{"formula": "K2Zn2Si8O19", "sg": "C2", "case": "(001) surface, ending in half a plane of O over O and SiO, from the bulk band edges", "xc": "r2SCAN meta-GGA", "CBM depth below vacuum [eV]": 2.54}
{"formula": "HoOF", "sg": "R-3m", "case": "(0001) surface, ending in F over Ho, from the bulk band edges", "xc": "HSE06 hybrid DFT", "remark": "4f levels left out", "CBM depth below vacuum [eV]": 0.82}
{"formula": "C₁₄H₁₄Cl₂N₄Pb", "sg": "#13", "case": "(001) slab, terminated by Cl (out of CCl) over H, Pb, C, NH, CCl and H, from the bulk band edges", "xc": "HSE06 hybrid DFT", "CBM depth below vacuum [eV]": 3.95}
{"formula": "Ba₄TeSe₂S", "sg": "#74", "case": "(001) slab, terminated by Ba₂TeSe over Ba₂SeS, from the bulk band edges", "xc": "HSE06 hybrid DFT", "CBM depth below vacuum [eV]": 2.54}
{"formula": "LuNbO₄ (lutetium niobium oxide)", "sg": "#13", "case": "(001) slab, terminated by O over O and LuNb, from the bulk band edges", "xc": "r2SCAN meta-GGA", "CBM depth below vacuum [eV]": 3.96}
{"formula": "ordered ZnTe₀.₂₅Se₀.₇₅", "sg": "#215", "case": "(100) slab, terminated by half a plane of Zn over TeSe, from the bulk band edges", "xc": "r²SCAN+rVV10", "CBM depth below vacuum [eV]": 3.81}
{"formula": "FeAl2", "sg": "Fddd", "case": "(111) surface, ending in Al over Al and Fe, from the bulk band edges", "xc": "r2SCAN meta-GGA", "CBM depth below vacuum [eV]": 3.91}
{"formula": "BaCu(SeO₃)₂", "sg": "#31", "case": "(100) slab, terminated by Cu over 2 O, from the bulk band edges", "xc": "r2SCAN meta-GGA", "CBM depth below vacuum [eV]": 5.09}
{"formula": "CaSnO₃ (calcium tin oxide)", "sg": "#63", "case": "(011) slab, terminated by O over O and O, from the bulk band edges", "xc": "HSE06 hybrid DFT", "CBM depth below vacuum [eV]": 4.10}
{"formula": "Ag₂PdIrF₈ (silver palladium iridium fluoride)", "sg": "#2", "case": "(010) slab, terminated by Ag over F, from the bulk band edges", "xc": "r2SCAN meta-GGA", "CBM depth below vacuum [eV]": 6.09}
{"formula": "Cu2InAlSe3S", "sg": "P1", "case": "(010) surface, ending in Se over In, from the bulk band edges", "xc": "HSE06 hybrid DFT", "CBM depth below vacuum [eV]": 4.21}
{"formula": "SrB₁₂H₁₂", "sg": "#159", "case": "(11-20) slab, terminated by H (out of BH₂) over H (out of BH), H, B (out of BH), H, B, B, BH (out of BH₂) and BH, from the bulk band edges", "xc": "HSE06 hybrid DFT", "CBM depth below vacuum [eV]": 1.45}
{"formula": "Mg₂CdO₃ (magnesium cadmium oxide)", "sg": "#9", "case": "(010) slab, terminated by MgCdO over O, from the bulk band edges", "xc": "r2SCAN meta-GGA", "CBM depth below vacuum [eV]": 3.69}
{"formula": "BaZnP₂O₇", "sg": "#2", "case": "(010) slab, terminated by O over O and O, from the bulk band edges", "xc": "HSE06 hybrid DFT", "CBM depth below vacuum [eV]": 1.84}
{"formula": "KTlBr₄ (potassium thallium bromide)", "sg": "#52", "case": "(101) slab, terminated by K over Br, from the bulk band edges", "xc": "r²SCAN+rVV10", "CBM depth below vacuum [eV]": 4.29}
{"formula": "ordered Mg₀.₅Cd₀.₅S", "sg": "#115", "case": "(001) slab, terminated by half a plane of Cd over S, from the bulk band edges", "xc": "HSE06 hybrid DFT", "CBM depth below vacuum [eV]": 3.38}
{"formula": "RbO₃ (rubidium oxide)", "sg": "#14", "case": "(010) slab, terminated by O over O and Rb₂O₂, from the bulk band edges", "xc": "HSE06 hybrid DFT", "CBM depth below vacuum [eV]": 3.08}
{"formula": "MgHgCd₂S₄ (magnesium mercury cadmium sulfide)", "sg": "#121", "case": "(110) slab, terminated by Cd₂S₂ over MgHgS₂, from the bulk band edges", "xc": "r²SCAN+rVV10", "CBM depth below vacuum [eV]": 4.76}
{"formula": "C₆H₆CdN₁₀O₂S", "sg": "#2", "case": "(101) slab, terminated by NS over N, from the bulk band edges", "xc": "HSE06 hybrid DFT", "CBM depth below vacuum [eV]": 2.57}
{"formula": "Be₂Sn₂AsP₃", "sg": "#5", "case": "(100) slab, terminated by half a plane of AsP over BeSn, from the bulk band edges", "xc": "r2SCAN meta-GGA", "CBM depth below vacuum [eV]": 4.30}
{"formula": "LaS₂ (lanthanum sulfide)", "sg": "#62", "case": "(100) slab, terminated by half a plane of S over half a plane of S, LaS, LaS and S, from the bulk band edges", "xc": "r2SCAN meta-GGA", "CBM depth below vacuum [eV]": 4.48}
{"formula": "ordered Mg₀.₅Zn₀.₅O", "sg": "#26", "case": "(010) slab, terminated by ZnO over MgO, from the bulk band edges", "xc": "HSE06 hybrid DFT", "CBM depth below vacuum [eV]": 3.59}
{"formula": "K₃As (potassium arsenide)", "sg": "#194", "case": "(0001) slab, terminated by K over KAs, from the bulk band edges", "xc": "r²SCAN+rVV10", "CBM depth below vacuum [eV]": 1.75}
{"formula": "SrRuF₆ (strontium ruthenium fluoride)", "sg": "#2", "case": "(01-1) slab, terminated by F over F, F and SrRu, from the bulk band edges", "xc": "r2SCAN meta-GGA", "CBM depth below vacuum [eV]": 6.20}